Computed values

- Rb₅KBi₂ [P6̄m2, #187]: r2SCAN+rVV10 electrons per atom (filled shells, Bi 6p) 4.7, band centre from the valence band top (filled shells, Bi 6p) -0.41 eV
- Gd₄RhCd [F4̄3m, #216]: r²SCAN electrons per atom (filled shells, Cd 4d) 9.9, band centre from the Fermi level (filled shells, Cd 4d) -8.83 eV
- WCoIr₂ [Amm2, #38]: r²SCAN electrons per atom (filled shells, W 5d) 4.9, band centre from the Fermi level (filled shells, W 5d) -3.79 eV, electrons per atom (filled shells, Co 3d) 7.7, band centre from the Fermi level (filled shells, Co 3d) -2.53 eV, electrons per atom (filled shells, Ir 5d) 7.9, band centre from the Fermi level (filled shells, Ir 5d) -4.06 eV
- Ba₂TeSe₅ [Cm, #8]: r2SCAN+rVV10 electrons per atom (filled shells, Ba 5p) 6.0, band centre from the valence band top (filled shells, Ba 5p) -13.15 eV, electrons per atom (filled shells, Te 5s) 1.9, band centre from the valence band top (filled shells, Te 5s) -11.24 eV, electrons per atom (filled shells, Te 5p) 3.9, band centre from the valence band top (filled shells, Te 5p) -3.12 eV